Task: estimate the rev-vdW-DF2 result for Sb substituting for Se (Sb_Se) in hexagonal MoSe2Te2W in P-6m2 (doped with 12.5% antimony).
Answer: a-axis length 3.447 Å, cell parameter along the c axis 13.32 Å, average bond length at the dopant site (3 nearest neighbors) 2.745 Å and per-atom volume change ΔV/V0 0.033 %

Task: estimate the r²SCAN+D3(BJ) result for As substituting for S (As_S) (next to 3 Ti) in trigonal S4SnTi in P-3m1 (doped with 25% arsenic).
Answer: a-axis length 3.574 Å, cell parameter along the c axis 11.36 Å, average bond length at the dopant site (3 nearest neighbors) 2.607 Å and per-atom volume change ΔV/V0 -0.657 %